First-principles data

α-cristobalite SiO2(101) slab terminated with chlorine at 4.9 atoms/nm², reaction MoOCl4 → MoOCl4* (with its Mo=O added across a bond of the surface's Si, which opens), 1.63 nm² surface unit cell by rev-vdW-DF2//r2SCAN+rVV10 (remark: r2SCAN+rVV10 missed its lab check on barriers) -> E_TS − E_IS, with the adsorbed state as initial state (IS) 2.22 eV, ΔE_TS (vs. separated reactants) 1.82 eV